Computed values

1. glassy TeO2, reaction Te-O + H2O → Te-OH + H-O of one molecule with one Te-O bond, at one 2.11 Å bond picked for a low transition state, with the attacked Te bonded to 4 O, and the leaving O to 2 Te at an angle of 125° to the bond, in the product: r2SCAN+rVV10 (remark: a learned potential made the glass; other bonds change too) net Bader charge of the tellurium atom under attack 2.32 e, atoms-in-molecules (AIM) net charge of the leaving oxygen -1.25 e, partial charge (Bader) on the molecule's O -1.27 e, QTAIM charge of the transferred H atom 0.66 e